Crystal  Symmetry  System  Method  Remark  E_f [eV]
ScYN2  Pmmn  neutral N-site vacancy (next to 4 Sc and 2 Y), 32-atom supercell, referenced to the pure elements  r2SCAN  -  3.97
HfTi2CN2  P-3m1  neutral Hf-site vacancy, 24-atom supercell, referenced to the pure elements  r2SCAN  -  3.30
GaScN2  R-3m  neutral N-site vacancy, 28-atom supercell, referenced to the pure elements  PET-OMat-S (machine-learned potential)  -  3.08
InAl2ScO6  R3  neutral Al-site vacancy (site 1 of 2), 40-atom supercell, referenced to the pure elements  LDA  doubtful: it includes the strain energy of another functional's geometry  12.81
wurtzite GaP  -  neutral Ga-site vacancy, supercell size: 36 atoms, chemical potential limit: Ga-rich  PBE  doubtful: it includes the strain energy of another functional's geometry  3.79
SnSSe  P3m1  neutral Se-on-Sn antisite (site 1 of 2), 24-atom cell, from the pure elements  PBE+D3(BJ)  -  1.83
Zn3CdMg2S6  P3m1  neutral Zn-site vacancy (site 3 of 3), 36-atom supercell, referenced to the pure elements  LDA  -  4.27
NbTaPdS6  Cm  neutral interstitial Ta, 27-atom supercell, referenced to the pure elements  PBE+D3(BJ)  -  -0.68
alpha-MnSO4  -  neutral interstitial S, 36-atom supercell, referenced to the pure elements  PBE  -  3.12
beta-Ir2CeSi2  -  neutral Si-site vacancy (5-fold site), 30-atom supercell, referenced to the pure elements  LDA  -  4.19
TaMoS4  P-6m2  neutral H in an interstitial position, 24-atom supercell, referenced to the pure elements  PET-MAD-S 1.6 (machine-learned potential)  doubtful: it includes the strain energy of another functional's geometry  0.33
Ga4P2SbAs  I-4  neutral As-site vacancy, 40-atom supercell, referenced to the pure elements  r2SCAN  -  3.82
WMoSTe3  P3m1  neutral Te vacancy (site 3 of 3), 24-atom cell, from the pure elements  r2SCAN+rVV10  -  2.90
VWN2  P6_3/mmc  neutral N-site vacancy, 32-atom supercell, referenced to the pure elements  PBE  -  2.46
Al2GaInO6  R3  neutral Ga-site vacancy, 40-atom supercell, referenced to the pure elements  PET-OMat-S+D3(BJ) (machine-learned potential)  -  8.67
Pt2S2SeTe  P3m1  neutral S-site vacancy (site 2 of 2), 24-atom supercell, referenced to the pure elements  r2SCAN+rVV10  doubtful: it includes the strain energy of another functional's geometry  1.94